Simulation summary

Task: estimate the r2SCAN+rVV10 result for orthorhombic scandium nickel phosphide (ScNiP) [Pnma].
Answer: max ν<sub>NQR</sub>(⁴⁵Sc) 1.27 MHz